PET-OMat-S (machine-learned potential) run on CuGaS2 (space group P3m1), neutral S vacancy (next to 3 Cu and 1 Ga), under -4.5% of biaxial strain in the (0001) plane, 36-atom cell, from the pure elements finished: formation energy E_f = 0.44 eV
SevenNet-l3i5 (machine-learned potential) run on Al₂AgCo (space group P4/mmm), neutral Co vacancy defect, 32-atom cell, from the pure elements finished: formation energy E_f = 1.15 eV
SevenNet-l3i5 (machine-learned potential) run on fluorite-type CoSi₂ (space group Fm-3m), neutral native Co interstitial, 24-atom cell, Si-rich finished: formation energy E_f = 1.33 eV
GGA-PBE run on In₄Te₃ (space group R-3m), neutral N interstitial, 28-atom cell, Te-rich (remark: doubtful: it includes the strain energy of another functional's geometry) finished: formation energy E_f = 1.49 eV
GGA-PBEsol run on NiCo₃GeSi₃ (space group R3), neutral Si vacancy defect, 32-atom cell, from the pure elements finished: formation energy E_f = 1.44 eV
r2SCAN meta-GGA run on Sn₂AlGaMn₂ (space group P4mm), neutral Sn-on-Ga antisite, 24-atom cell, from the pure elements finished: formation energy E_f = 0.61 eV
DFT-LDA run on WMoSe₄ (space group P-6m2), neutral Se vacancy defect (next to 3 W), 24-atom cell, from the pure elements (remark: doubtful: it includes the strain energy of another functional's geometry) finished: formation energy E_f = 3.25 eV
GGA-PBE run on Zn₂MgO₃ (space group P-3m1), neutral Mg-on-Zn antisite, under +3% of biaxial strain in the (0001) plane ({111} on the underlying cubic axes), 24-atom cell, from the pure elements (remark: doubtful: it includes the strain energy of another functional's geometry) finished: formation energy E_f = -2.82 eV